Crystal; Space group; Case; Theory; Remark; Result
gas-phase dissociative electron attachment e⁻ + V(O)Me3 → VMe3⁻ + O; -; -; PBE0-D3(BJ)//ωB97X-D3(BJ); not checked against measurements; minimum energy thermochemically required for the reaction at 0 K 5.28 eV
Si(100)-(2×1) surface made up of H–Si–Si–NH2 dimers with all NH2 groups on one side of the row; -; band of the symmetric C-H stretch of CH3 bonded to Si (3 modes per cell) at the reacting site after the step N-H* + SiMe3(NMe2) → N-SiMe3* + HNMe2, 1.2 nm² cell; r²SCAN+rVV10; "not checked against measurements; this method's intensities are noisy on Si and Ge, and weak ones by twofold or more; the product may have lower forms"; integrated IR absorption intensity per cell, polarised along the surface normal 1.0 km/mol
isolated neutral O–Ta atom pair; -; lowest electronic state found, head-on collision, by centre-of-mass energy; scalar-relativistic MP2; "not checked against measurements; lacks spin-orbit coupling, which matters here"; "classical turning point at 1 eV 1.280 angstrom; classical turning point at 3 eV 1.253 angstrom; classical turning point at 10 eV 1.179 angstrom; classical turning point at 30 eV 1.051 angstrom; classical turning point at 100 eV 0.858 angstrom"
bare TiN(100) surface; -; "etch step *Ti + *NH2 + HF(g) → *Ti-F + NH3(g) (HF turning NH2 into NH3; once the site has reacted with 2 HF), 1.16 nm² cell"; r²SCAN+rVV10; "its electronic state is in doubt; the saddle covers only a later part of the step"; "interatomic Ti-F distance in the activated complex (bond made by the reaction) 2.69 angstrom; interatomic N-H distance in the activated complex (bond made by the reaction) 1.01 angstrom; interatomic F-H distance in the activated complex (bond cleaved by the reaction) 2.45 angstrom; N-Ti distance at the transition state, a bond that the reaction breaks, shorter of two 2.24 angstrom; r‡(N-Ti), longer of two cleaved bonds 4.08 angstrom; lower bound on the barrier's imaginary frequency along the reaction coordinate at the transition state 71 1/cm"
Cl-covered monoclinic HfO2(-111), 9.2 Cl atoms/nm²; -; reaction Hf* + 4 Cl* + Hdmae(g) → Hf vacancy + HfCl3(dmae)(g) + HCl(g) (dmae = 2-dimethylaminoethoxide) at a top Hf atom (originally bonded to 4 O and 3 Cl), 1.31 nm² cell; HSE06-D3(BJ)//r²SCAN+rVV10; "r2SCAN+rVV10 missed its lab check on which materials etch; includes the strain of a crowded layer; may include a rearrangement of the surface"; net reaction energy per atom removed 1.41 eV
charge-compensated Gd/Sc co-doped polar orthorhombic Hf0.5Zr0.5O2 (Pca2_1) with Gd on 6.25% and Sc on 6.25% of cation sites and vacancies on 3.12% of O sites; -; stress-free, one quasi-random Hf14Zr14Gd2Sc2O62 cell; r²SCAN+rVV10; "not checked against measurements; the polar phase is strongly distorted; 4f levels left out"; calculated bandgap (counting any defect levels) 4.31 eV
sapphire (Al2O3); -; nearest-neighbor N_O–C_O pair, charge +1, spin 1, about C1 symmetry; hybrid DFT (HSE06); "such values missed their lab check; the ground state is unsure; not corrected for spin contamination; values under 150 MHz may be the supercell's"; "spin-spin contribution to the zero-field splitting D 13770 MHz; magnitude of the transverse zero-field splitting from dipolar spin-spin coupling alone 77 MHz"
bcc Mo(110) with one adsorbed Mo atom per cell; -; 112 Å² surface cell; r²SCAN + Boltzmann transport; this method missed its lab check; "diffuse scattering fraction 1 - p (0 for specular scattering) 0.432; (ρ_film − ρ0)·t/2 for a thick film with two identical surfaces, averaged over current directions 4.56 μΩ cm nm; Δρ·d per surface, thick-film limit, I ∥ [001] 5.41 μΩ cm nm; Δρ·d per surface, thick-film limit, I ∥ [1-10] 3.70 μΩ cm nm; diffuse scattering cross section per defect 36.7 Å²; Δ(ρt)/nd with nd in nm⁻² (clean surface as reference) 3.86 μΩ cm nm"
ZrO2 glass; -; reaction Zr-O + H2O → Zr-OH + H-O of one molecule with one Zr-O bond, at one 1.96 Å bond picked for a low product, with the attacked Zr bonded to 6 O, and the leaving O to 2 Zr at an angle of 146° to the bond; PBE0-D3(BJ) on r²SCAN+rVV10 geometries; "the same calculation in r2SCAN+rVV10 missed its lab check on reaction energies; a learned potential made the glass; other bonds change too; the search is unsure in glasses with a metal; the attacked bond doesn't fully break"; E(product) − E(empty glass) − E(free molecule) -1.09 eV
bulk YF3 crystal; Pnma; etch reaction YF3(s) + 2 Hacac(g) → YF(acac)2(g) + 2 HF(g); RPBE//r²SCAN+rVV10; only r2SCAN+rVV10 has a lab check's verdict; net reaction energy per atom removed 1.87 eV
amorphous phase of In-Ga-Zn-O with 2:1:2 cation stoichiometry; -; "O atom (neighbours Ga at 1.95 Å (which has 4 O), Zn at 2.09 Å (4 O), In at 2.13 Å (5 O), In at 2.28 Å (6 O); 2.47 Å from the defect) at an O vacancy (charge +2; the missing O was bonded to 3 In; nearest metals In at 2.2 Å, In at 2.9 Å, In at 3.0 Å, Zn at 3.1 Å and Ga at 3.6 Å), 1 eV broadening, energy scale calibrated to ZnO's measured peak"; r²SCAN with a full core hole; "not checked against measurements; a learned potential made the glass"; "absolute height of the 1st of 2 peaks in the oxygen K-edge absorption spectrum 1.09 Mb; O K-edge XANES peak height (absolute cross section, 2nd of 2 peaks) 1.04 Mb"
the Σ85 (920)[001] symmetric tilt grain boundary in fcc Al; -; -; DFT (r2SCAN); not checked against measurements; "work of separation relative to the crystal's relaxed free surfaces 1.61 J m-2; energy per unit area to cleave the defect-free crystal along the boundary planes 2.29 J m-2"
amorphous In-Ga-Zn oxide (In:Ga:Zn = 10:1:1); -; In atom (bonded to 7 O at 2.17 to 2.44 Å), defect-free, quenched sample 3; DFT (r2SCAN); "such values missed their lab check, which had only other elements; a learned potential made the glass"; "indium-115 quadrupolar coupling C_Q -119 MHz; quadrupolar asymmetry parameter ηQ 0.17"
amorphous In-Ga-Zn oxide (In:Ga:Zn = 1:1:2); -; "O atom (bonded to 2 In and 1 Zn; 3.61 Å from the defect) at an O vacancy (charge +2; the missing O was bonded to 1 Ga and 2 Zn; nearest metals Zn at 1.9 Å, Zn at 2.1 Å, Ga at 2.6 Å, Ga at 3.1 Å and Zn at 3.2 Å)"; DFT (r2SCAN); "such values missed their lab check; a learned potential made the glass"; "¹⁷O C_Q 5.15 MHz; quadrupolar asymmetry parameter ηQ 0.60"
wurtzite AlN with Y on 8.33% of the cation sites; -; (0001) film at -2% biaxial strain, one quasi-random Al44Y4N48 cell; HSE06 on r²SCAN+rVV10 geometries; this method missed its lab check; calculated bandgap (counting any defect levels) 5.10 eV
amorphous phase of In-Ga-Zn-O with 1:3:2 cation stoichiometry; -; O atom (bonded to 1 In and 2 Ga at 1.86 to 2.18 Å), defect-free, quenched sample 3; r²SCAN with semicore states; "such values missed their lab check; a learned potential made the glass"; ¹⁷O C_Q 4.57 MHz
NiSi2; Fm-3m; free-standing 0.62 nm thick (111) film, 6 atomic layers, both faces Si-terminated and cut 0.78 Å above the next Ni layer, with 8 O atoms/nm² adsorbed in an ordered layer on the top face; RPBE on rescaled r²SCAN geometries; not checked against measurements; oxygen adsorption energy ΔE_ads per adatom (referenced to ½ O2, negative if favorable, without zero-point correction) -2.12 eV
bixbyite In2O3; Ia-3; Sc on In's site, on the In site with 6 O neighbours at a mean 2.19 Å, net spin 1 μB at charge +1 and 0 μB at charge 0; HISS; "the host also self-traps holes; from an extrapolated curve; such barriers missed their lab check, and real ones can be far lower"; "classical hole capture barrier at charge 0 from the configuration coordinate diagram 0.07 eV; hole capture barrier from Marcus theory (initial charge state 0) 0.08 eV"
isolated neutral Al–Hg atom pair; -; lowest electronic state found, positive if the Hg end is positive; scalar-relativistic r²SCAN; -; "dipole moment μ at an interatomic distance of 1.2 Å -0.29 D; dipole moment μ at an interatomic distance of 1.3 Å 0.00 D; dipole moment μ at an interatomic distance of 1.4 Å 0.21 D; dipole moment μ at an interatomic distance of 1.5 Å 0.36 D; dipole moment μ at an interatomic distance of 1.6 Å 0.46 D; dipole moment μ at an interatomic distance of 1.8 Å 0.58 D"
NiSi; Pnma; free-standing (100) nanofilm (thickness 0.51 nm), 8 atomic layers, both faces Si-terminated and cut 0.87 Å above the next Ni layer, 300 K, current along [010]; RPBE on rescaled r²SCAN geometries; not checked against measurements; "ballistic conductance per unit width for a Fermi level shift of -0.2 eV 7.08 G₀/nm; ballistic conductance per unit width for a Fermi level shift of -0.1 eV 6.97 G₀/nm; ballistic conductance per unit width for a Fermi level shift of +0.1 eV 5.67 G₀/nm; ballistic conductance per unit width for a Fermi level shift of +0.2 eV 6.21 G₀/nm"
wurtzite Al0.67Sc0.33N with Si on 8.33% of the cation sites and C on 8.33% of the anion sites; -; stress-free, one quasi-random Al28Sc16Si4C4N44 cell; DFT (PBEsol); the same calculation in r2SCAN+rVV10 missed its lab check; "ε∞,⊥ 5.72; electronic contribution-only relative permittivity ε∞,33, 3 ∥ c 6.12"
layer of P adatoms on the Si-terminated (10-11) surface of hexagonal MoSi2; -; 1.07 nm² cell; rev-vdW-DF2; the surface itself rearranges; "work function Φ at 13.1 nm⁻² 4.84 eV; layer-averaged Bader charge of the adsorbates at a surface density of 13.1 nm⁻² -0.53 e; work function Φ at 15.0 nm⁻² 4.78 eV; layer-averaged Bader charge of the adsorbates at a surface density of 15.0 nm⁻² -0.38 e"
amorphous In-Zn oxide (In:Zn = 2:1); -; "In atom (bonded to 5 O; 3.97 Å from the defect) at an O vacancy (charge 0; the missing O was bonded to 3 In; nearest metals In at 1.7 Å, In at 1.8 Å, In at 2.8 Å, In at 3.3 Å and In at 3.7 Å)"; LAK on r²SCAN geometries; "such values missed their lab check, which had only other elements; a learned potential made the glass; the sign means little, as η is near 1"; indium-115 quadrupolar coupling C_Q 202 MHz
the reaction TiI2* → TiI* + I* on Si-terminated TiSi(210) (axes b < c < a); -; -; rev-vdW-DF2; this method puts whole depositions too far uphill; reaction energy E_rxn, non-interacting separate adsorbates 0.98 eV
Ga–P bond cleavage in Ga(OH)2(H2O)-PH2 (a cluster model of GaP) by HF in aqueous solution; -; 4 further explicit waters, etchant at 1 mol/L, a path on which the metal first binds the new group; PBE0-D3(BJ)/SMD//B3LYP-D4; "this method missed its lab check; the change with temperature is unreliable; the metal has fewer neighbors than in many solids, so may react far more easily than its film; the metal may hold too few waters; ωB97M-V's barriers on metals are below measured ones"; log10 k (Eyring, per bond, k in s⁻¹, 80 °C, 1 M etchant) 2.0
clean Si(001)-2×1, strained by −3.0% in its plane, with its top layer of As; -; reaction 2 As (top layer) → As2(g) + a dimer vacancy (desorption of a group V dimer) at the two atoms of one dimer (bare As and bare As), 2.22 nm² cell; RPBE//r²SCAN+rVV10; "not checked against measurements; for the first to leave a perfect terrace"; reaction energy ΔEr to the isolated products 4.37 eV
Ir(111), with a quarter layer of O in fcc hollows (2×2); -; "F atom (bonded to Ir of the surface; one of 2 alike) of reacted F2 (split into 2 × F (on Ir)), coverage 0.98 per nm²"; PBEsol ΔSCF on r²SCAN+rVV10 geometries; "its lab check passed, but had no case like this; other products may be lower"; fluorine 1s electron binding energy below the Fermi level after calibration against a single experimental peak 682.00 eV
the reaction C2H4* → 2 CH2* on Si-terminated C54-TiSi2(111); -; -; rev-vdW-DF2; not checked against measurements; reaction energy E_rxn, non-interacting separate adsorbates 0.24 eV
amorphous Si4O5N2; -; one H2O molecule, at one cell's bottleneck, in a ring of 6 Si, 3 N and 3 O atoms, centred 1.77 Å from the nearest atom of the undisturbed glass, closest contact H to N 1.87 Å; r²SCAN+rVV10; "not checked against measurements; a learned potential made the glass; for the intact gas, which may also react with the glass"; "percolation barrier for permeation through the glass, measured from the free gas 0.42 eV; overall diffusion barrier along the optimal minimum-energy path (MEP) through the glass, referenced to the lowest-energy site 1.01 eV; zero-point contribution to the permeation barrier 0.12 eV"
Hf2Si; I4/mcm; point defect Si_i; RPBE + defect scattering theory; "not checked against measurements; another form has nearly the same energy"; average residual resistivity per at.% over crystal directions, dilute limit 35.5 μΩ cm per at.%
gaseous AlI3 in the saturated vapor over solid Al2I6; -; molecular crystal, space group P21/c, 2 formula units per primitive cell; r²SCAN+rVV10//rev-vdW-DF2; "the same calculation in rev-vdW-DF2 missed its lab check on differences between like compounds; melting and decomposition are ignored; a very soft mode may overstate the entropy and pressure"; mole fraction at the temperature giving a vapor pressure of 1 Torr 0.016
Si(001)–SiO2 interface; -; "Si atom (bonded to 1 O at 1.68 Å and 3 Si at 2.33 to 2.58 Å; 1.4 Å from the defect's centre; 0.7 Å into the Si from the interface) at an O vacancy (charge 0; 0.3 Å into the Si from the interface) in a stack"; r²SCAN ΔSCF on HSE06 geometries; "atoms' shifts narrowly missed their lab check; one small model of the interface; the frozen core made Si's shifts 12% too large in test molecules"; Si 2p binding energy shift with respect to the same atom without the defect -0.72 eV